Calculated properties

Hf2O (space group P4_2/mnm) | DFT-r2SCAN | density ρ 13.38 g cm⁻³ | E_hull (compound itself excluded from the hull) 138 meV atom⁻¹ | cohesive energy Ec 6.98 eV/atom | total density of states (TDOS) at EF 0.37 per eV per atom
AgAlGeO4 (space group I-4) | r²SCAN+rVV10 | density ρ 4.61 g cm⁻³ | E_hull (compound itself excluded from the hull) 99 meV atom⁻¹ | cohesive energy Ec 5.18 eV/atom
SnTe (space group P63mc) | r²SCAN+rVV10 | density ρ 5.09 g cm⁻³ | E_hull (compound itself excluded from the hull) 196 meV atom⁻¹ | cohesive energy Ec 3.04 eV/atom; vs experiment: SnTe (Fm-3m): density = 6.45 g/cm³ (298 K), cohesive energy = 568 kJ/mol (heats of formation)
CaHf2N3 (space group Pnma) | DFT-r2SCAN | density ρ 9.91 g cm⁻³ | E_hull (compound itself excluded from the hull) 85 meV atom⁻¹ | cohesive energy Ec 6.64 eV/atom | total density of states (TDOS) at EF 0.16 per eV per atom
Bi2HfO4S (space group P4/mmm) | r²SCAN+rVV10 | density ρ 9.77 g cm⁻³ | E_hull (compound itself excluded from the hull) 56 meV atom⁻¹ | cohesive energy Ec 5.37 eV/atom
BaCa2MgCd5AsP5 (space group P3m1) | DFT-r2SCAN | density ρ 4.85 g cm⁻³ | E_hull (compound itself excluded from the hull) 12 meV atom⁻¹ | cohesive energy Ec 3.01 eV/atom
Co2Pd3 (space group R-3m) | DFT-r2SCAN | density ρ 10.76 g cm⁻³ | E_hull (compound itself excluded from the hull) 74 meV atom⁻¹ | cohesive energy Ec 4.30 eV/atom | total density of states (TDOS) at EF 0.97 per eV per atom
Zn3BeSi2O8 (space group R3) | DFT-r2SCAN | density ρ 4.08 g cm⁻³ | E_hull (compound itself excluded from the hull) 5 meV atom⁻¹ | cohesive energy Ec 5.32 eV/atom
Cs2RbTa3O6(BO3)2 (space group Amm2) | DFT-r2SCAN | density ρ 6.70 g cm⁻³ | E_hull (compound itself excluded from the hull) 28 meV atom⁻¹ | cohesive energy Ec 6.43 eV/atom
Ge3Sb4 (space group R-3m) | rev-vdW-DF2 | density ρ 6.53 g cm⁻³ | E_hull (compound itself excluded from the hull) 119 meV atom⁻¹ | total density of states (TDOS) at EF 0.36 per eV per atom
Ni5Te4 (space group Pmm2) | DFT-r2SCAN | density ρ 7.77 g cm⁻³ | E_hull (compound itself excluded from the hull) 0 meV atom⁻¹ | cohesive energy Ec 3.77 eV/atom | total density of states (TDOS) at EF 0.56 per eV per atom
KPrCd2S4 (space group P-3m1) | DFT-r2SCAN | density ρ 4.11 g cm⁻³ | E_hull (compound itself excluded from the hull) 39 meV atom⁻¹
Ti2Mo2C3 (space group R-3m) | DFT-r2SCAN | density ρ 6.93 g cm⁻³ | cohesive energy Ec 6.84 eV/atom | total density of states (TDOS) at EF 0.459 per eV per atom
Hg5Bi2 (space group R-3m) | r²SCAN+rVV10 | density ρ 12.82 g cm⁻³ | E_hull (compound itself excluded from the hull) 86 meV atom⁻¹ | cohesive energy Ec 1.17 eV/atom | total density of states (TDOS) at EF 0.36 per eV per atom
wurtzite GaAs (space group P63mc) | DFT-r2SCAN | density ρ 5.28 g cm⁻³ | E_hull (compound itself excluded from the hull) 11 meV atom⁻¹ | cohesive energy Ec 3.30 eV/atom; vs experiment: GaAs (F-43m): cohesive energy = 3.26 eV per atom (bulk 3D crystal); GaAs (cubic, F-43m): density = 5.3 g/cm³ (single crystal)
W2IrAl2 (space group I4/mmm) | DFT-r2SCAN | density ρ 13.75 g cm⁻³ | E_hull (compound itself excluded from the hull) 195 meV atom⁻¹ | cohesive energy Ec 6.38 eV/atom | total density of states (TDOS) at EF 0.53 per eV per atom